DFT-r2SCAN run on t-phase HfO2 (P42/nmc) with 6.25% La (cation-site basis) and 1.56% compensating O vacancies (O-site basis), Hf30La2O63 SQS supercell, one configuration, matched to the polar phase's (111) plane at -1% biaxial strain, own lowest-energy orientation (remark: not checked against measurements; the tetragonal cell is distorted, and is tetragonal only on average) finished: ε∞ (mean) = 4.70
DD-r2SCAN run on wurtzite aluminum nitride (P63mc), Al(i), charge-state-specific ground-state geometry (remark: not checked against measurements) finished: defect relaxation volume in charge state +1 at EF = E_VBM = 17.4 Å³, defect relaxation volume in charge state +1 at EF = E_CBM = 24.4 Å³, biaxial strain coefficient of the formation energy ((001) plane, tensile strain positive) in charge state +1, Fermi energy at the valence-band maximum = 6 meV/%, strain sensitivity of the defect formation energy under [100] uniaxial tensile stress, signed minimum over orientations (q = +1, Fermi level at VBM) = -51 meV/%, maximum strain derivative of the defect formation energy over orientations, uniaxial tension along [100], charge state +1, Fermi level at the VBM = 29 meV/%
harmonic transition-state theory on r2SCAN+rVV10//rev-vdW-DF2 run on splitting of CH2C(CH)O* into co-products CH2CO* and CH* on the (111) face of iridium (remark: the same calculation in rev-vdW-DF2 missed its lab check on barriers) finished: log10(k1/s⁻¹), forward step, T = 200 °C = 8.9, log10(k1/s⁻¹), forward step, T = 300 °C = 9.6, log10(k1/s⁻¹), forward step, T = 400 °C = 10.1, common logarithm of the rate constant of the back reaction in s⁻¹ per site, at 300 °C and unit coverages = 1.3
DFT-PBEsol run on NiAs-type niobium monosulfide, structure optimized with r2SCAN (remark: the lattice has imaginary phonons at 295 K in one or more functionals) finished: vF (Fermi-surface average) = 6.14 ×10⁵ m/s
DFT-r2SCAN run on interstitial H in amorphous InGaZnO4 of low density (4.75 g/cm³), charge +1, as a hydroxyl whose O is bonded to In at 2.05 Å, In at 2.14 Å, with the next O 1.63 Å from H (remark: a learned potential made the glass; this method's wavenumbers just missed their lab check) finished: harmonic vibrational frequency of the O-H stretch = 3108 cm-1, O–H bond length = 0.994 angstrom, net charge on H by Bader partitioning = 0.63 e
harmonic transition-state theory on rev-vdW-DF2 run on surface reaction H2(ad) → 2 H(ad) on Mo(110) with coadsorbed cyclopentadienyl at 2.3 nm⁻², cell cross-section 1.75 nm^2 (remark: this method missed its lab check on clean surfaces' barriers) finished: common logarithm of the rate constant of the back reaction in s⁻¹ per site, at 300 °C and unit coverages = 5.1, base-10 logarithm of the reaction probability per incident gas molecule at 300 °C, if not blocked by the layer = 0.0
transition-state theory on rev-vdW-DF2//r2SCAN+rVV10 run on amorphous SiO2 film surface with an areal OH density of 4.1/nm², reaction [C4H10O3P]* + Ru(dmbd)(CO)3 → [C4H10O3P]Ru(dmbd)(CO)2* + CO (Ru(dmbd)(CO)3 = tricarbonyl(2,3-dimethylbutadiene)ruthenium) at a full inhibitor layer of butylphosphonic acid (bound by BuPO3H2 + OH* → PC4H10O3* + H2O; 3.4 per nm²), less one molecule per cell,, 1.45 nm² slab cell, gas phase at 10 Pa (remark: not checked against measurements; a higher saddle may lie on the way; an unconfirmed saddle; one patch of a glass that a learned potential made; the reference layer relaxed to a lower form; the slab has a lower form; with estimated vibrations) finished: Arrhenius activation energy of the surface reaction starting from the adsorbed state at 250 °C = 1.72 eV, decadic logarithm of the rate coefficient in s⁻¹ for reaction out of the adsorbed state at 250 °C = -2.9, log10 kr (reverse reaction, kr in s⁻¹) at 250 °C = 10.8, lg of the reactive collision probability at the surface at 250 °C = -15.5
RPBE//r2SCAN+rVV10 run on 2×1-reconstructed Si(001), otherwise H-terminated, reaction Ge2H6(g) → GeH3* + GeH3* (dissociative adsorption; GeH3 goes to the Ge atom and GeH3 to the Si atom) at neighbouring atoms of two dimers in one row (bare Si and bare Ge), periodic surface cell, 2.36 nm² (remark: not checked against measurements) finished: E_ads before reaction (negative = bound) = -0.11 eV, energy of reaction, from isolated reactants to product = -1.85 eV
PBE0-D3(BJ) run on gas-phase reaction B(SMe)3 → B(SMe)2 + SMe (remark: not checked against measurements) finished: bond-breaking enthalpy at 298 K = 401.6 kJ mol⁻¹, reaction entropy ΔSr (298 K, 1 bar) = 196 J/(mol K)
transition-state theory on ωB97M-V//r2SCAN+rVV10 run on amorphous Si3N4 with 4.3×10¹⁴ cm⁻² NH2 and 4.3×10¹⁴ cm⁻² NH, reaction Ru(tmm)(CO)3 → Ru(tmm)(CO)2* + CO (Ru(tmm)(CO)3 = tricarbonyl(trimethylenemethane)ruthenium) at a full inhibitor layer of pivalic acid (bound by tBuCOOH + NH2* → C5H9O2* + NH3; 3.4 per nm²), less one molecule per cell,, 1.16 nm² slab cell, gas phase at 10 Pa (remark: not checked against measurements; an unconfirmed saddle; its edge-sharing tetrahedra may be unusually reactive; one patch of a glass that a learned potential made; the slab has a lower form; with estimated vibrations) finished: decadic logarithm of the rate coefficient in s⁻¹ for reaction out of the adsorbed state at 250 °C = -11.8
a mean-field microkinetic model on rev-vdW-DF2 (worse than guessing on published processes) run on thermal ALD of Ru on Ru(0001) from Ru(cymene)(tmm), then O3, then H2, doses: 10 Pa for 2 s then 100 Pa for 10 s then 100 Pa for 10 s, with 5 s purges, cymene: p-cymene, tmm: trimethylenemethane (remark: this model missed its lab check; the model has no sink for the precursor's carbon, so any that stays limits growth; rests on which adsorbates are assumed to crowd each other; the precursor may go on decomposing, so the real window may end far lower; the film may be impure) finished: lowest deposition temperature within the ALD window, scanned from 50 to 400 °C = 175 °C
PBE0-D3(BJ) run on gas-phase reaction Rh(EtCp)(cod) + NH3 → Rh(NH2)(cod) + EtCpH, cod: 1,5-cyclooctadiene (remark: not checked against measurements; the saddle lies below the separated products; the barrier from the reactants' complex may be much higher) finished: enthalpy of activation at 298 K (one step, relative to separated reactants) = 142.3 kJ mol⁻¹, activation entropy ΔS‡ at 298 K and 1 bar, elementary step, referenced to the isolated reactants = -150 J/(mol K)
B2GP-PLYP-D3(BJ)//ωB97X-D3(BJ) run on gas-phase ion-pair dissociation e⁻ + NClBr → NBr⁺ + Cl⁻ + e⁻ (remark: not checked against measurements; spin-contaminated) finished: thermochemical threshold at 0 K = 9.08 eV
r2SCAN molecular dynamics run on initially bare Si(100), with buckled dimers (p(2×2)), then modified (added F: 1.7 per nm²), recoil ejection of SiF from the surface, kick along the outward normal to the group SiF as a whole, which has 3 Si-Si bonds to the surface and whose Si lies 1.51 Å below the highest atom, 1.18 nm² cell at 0 K, one trajectory after a recoil of 8.285 eV finished: maximum slab-atom displacement d_max as the SiF clears the surface = 1.16 angstrom
vdW-DF2 run on SiI4/Rh(111), clean surface, coverage 1.01 per nm², reacted: split into SiI (on Rh) and 3 × I (on Rh), 3 I-Si bonds opened finished: shortest bond from adsorbate Si to surface Rh = 2.33 angstrom
transition-state theory on optB88-vdW//r2SCAN+rVV10 (no better than guessing on published processes) run on clean Mo(110) vs. hydroxylated m-ZrO2(-111) with 4.5 bridging OH/nm², initial uptake of MoO2Cl2 after the inhibitor acetylacetone (enol) (100 Pa; a layer with a one-molecule gap in each cell wherever it stays), precursor partial pressure 10 Pa (remark: r2SCAN+rVV10 missed its lab check on sticking probabilities; first steps on ideal surfaces, not a film's selectivity; the limits are for a further step that takes 1 s or no time; this approach missed its lab check on selectivity; uptake on Mo(110) may be too high; uptake on ZrO2 is rough) finished: lower limit of log10 of the uptake-rate ratio Mo(110)/ZrO2 at 550 °C = -4.1, upper limit of log10(R_Mo(110)/R_ZrO2) for uptake at 550 °C = 0.0
transition-state theory on r2SCAN+rVV10 (no better than guessing on published processes) run on uncovered W(110) vs. NH2/NH-terminated amorphous Si3N4 (4.3 and 4.3 per nm² respectively), initial uptake of (cyclopentadienyl)trimethoxohafnium after the inhibitor acetic acid (100 Pa; a full layer wherever it stays), precursor partial pressure 10 Pa (remark: this method missed its lab check on sticking probabilities; first steps on ideal surfaces, not a film's selectivity; one patch of a glass that a learned potential made; the slab has a lower form; this approach missed its lab check on selectivity; uptake on Si3N4 may be too low; uptake on W(110) is rough) finished: decadic logarithm of the uptake rate ratio r(W(110))/r(Si3N4) at 150 °C = -18.6, decadic logarithm of the uptake rate ratio r(W(110))/r(Si3N4) at 250 °C = -15.1, decadic logarithm of the uptake rate ratio r(W(110))/r(Si3N4) at 350 °C = -12.7
rev-vdW-DF2 run on SiHMe3 adsorbed on bare C54-TiSi2(001), coverage 0.64 per nm², reacted: split into SiC3H9 (on Si and Ti) and H (on Si and Ti), 1 Si-H bond opened (remark: not checked against measurements; the thin slab distorts; the surface is metastable, as it has a lower form; other products may be lower) finished: energy change on reactive adsorption of the gas-phase molecule (negative if exothermic) = -0.95 eV
CCSD(T)//ωB97X-D3(BJ) run on gas-phase dissociative ionization e⁻ + AlMe2(nBu) → AlMe(nBu) + CH3⁺ + 2 e⁻ (remark: not checked against measurements) finished: thermochemical threshold at 0 K = 13.36 eV
B2GP-PLYP-D3(BJ)//ωB97X-D3(BJ) run on the gas-phase dissociative electron attachment e⁻ + CuCl(PF3) → CuCl⁻ + PF3 (remark: not checked against measurements) finished: thermochemical threshold at 0 K = 0.40 eV
rev-vdW-DF2//r2SCAN+rVV10 run on clean Cu2O(111), reaction Cu(acnac)* + H* (on O) → Cu vacancy holding 1 H + Cu(acnac)(g) (acnac = 4-iminopent-2-en-2-olate) at a top Cu atom (originally bonded to 1 O), 1.24 nm^2 surface supercell (remark: not checked against measurements; its electronic state is in doubt) finished: etch product desorption energy = 2.50 eV
r2SCAN+rVV10 on rescaled r2SCAN geometries run on Ag (Fm-3m), O trapped at a vacancy, vacancies in equilibrium, under 1 bar of O2, if no compound forms (remark: not checked against measurements) finished: common logarithm of the equilibrium O-to-host atom ratio in solid solution at 100 °C = -8.9, common logarithm of the equilibrium O-to-host atom ratio in solid solution at 400 °C = -6.3, common logarithm of the equilibrium O-to-host atom ratio in solid solution at 800 °C = -5.0
DFT-r2SCAN run on titanium nitride (Fm-3m), suspended (100)-oriented film, 0.64 nm in thickness,, slab of 3 atomic layers, ordered Cl adlayer (5.6 atoms/nm²) on the top surface (remark: not checked against measurements) finished: [E(slab + n Cl) − E(slab) − (n/2) E(Cl2)]/n without ZPE = -2.42 eV
r2SCAN+rVV10 run on a shorted capacitor of polar (Pca21) HfO2 (001) between Al(111) electrodes, 8 cation planes thick, fcc Al strained to fit the film, abrupt single-domain model, polarization counted from cubic fluorite, at the interface that the polarization points toward (remark: not checked against measurements; the electrode is strained by up to 7.3%) finished: d(outermost film cations–first electrode plane) = 2.44 angstrom, intralayer buckling of the electrode's 1st layer = 0.20 angstrom, Bader charge per unit area of the electrode half nearer the interface = 1.47 e/nm², mean QTAIM charge of the outermost O atoms in the film = -1.46 e, height of the film's outermost O atom relative to its last cation plane = 0.46 angstrom